Computed values

Crystal & Space group & System & Theory & Remark & Result & measured \\
\hline
NbScSi2 & Pmn21, no. 31 & +2.4% (010) biaxial strain & PET-MAD-S 1.6 (machine-learned potential) & - & volume 16.9 Å³ per atom & - \\
TiZrBa2O6 & Fm-3m, no. 225 & - & GGA-PBEsol & - & density 6.246 g/cm³; mean distance to the nearest neighbour 2.174 Å; lattice constant a 8.154 Å; shortest distance from Ti to another atom 1.983 Å & - \\
SiGe & P3m1, no. 156 & under uniaxial strain of -1.5% in the [1-100] direction & GW (G₀W₀@PBEsol) & - & theoretical band gap 0.69 eV & Si0.5Ge0.5 (alloy, amorphous): optical gap 1.45 eV (film, hydrogenated a-Si,Ge:H, about 50 at.% Ge, glow discharge, Tauc plot) \\
VWO5 & I4mm & on the lattice of ZrWO5 & DFT-LDA & - & density of states within about 0.2 eV of the Fermi level 0.426 states/eV per atom & - \\
SnSiSe4 & C2, no. 5 & -1.5% (010) biaxial strain & GGA-PBEsol & - & longest distance from Si to its first shell of neighbours 2.298 Å; strain normal to the (010) plane 1.102 % & - \\
LiBS2 & R3m, no. 160 & P = 4 GPa & mBJ & - & mean electron mass 0.48 electron masses & - \\
RuHf4N5 & I4/mmm, no. 139 & - & PET-MAD-S 1.6 (machine-learned potential) & - & lowest optical phonon at the zone centre (negative if imaginary) -180.2 cm⁻¹ & - \\
Zr2N2S & P63/mmc, no. 194 & - & r²SCAN & without LO-TO splitting & top optical phonon 647 cm⁻¹ & - \\
Nb & Im-3m & - & GFN1-xTB (tight binding) & - & shear modulus (Hill average) 33.96 GPa; Young's modulus (Hill average) 91.63 GPa; elastic constant C11 142.3 GPa; elastic constant C12 80.74 GPa; elastic constant C44 36.24 GPa & shear modulus 38.2 GPa (0 K), Young's modulus 103 GPa, C11 253 GPa (bcc), C12 135 GPa (bcc), C44 28.7 GPa (single crystal, 300 K) \\
B2 AuZn & Pm-3m & -2.4% biaxial strain in the (001) plane & SevenNet-0 (machine-learned potential) & - & lowest optical phonon at the zone centre (negative if imaginary) 95.97 cm⁻¹ & - \\
ReMoS4 & - & nanosheet & GGA-PBE & - & work function 4.47 eV & - \\
Ni6AuCu2Sn3 & P-3m1 & -1% biaxial strain in the (0001) plane & GGA-PBEsol & - & volume 13.1 Å³ per atom & - \\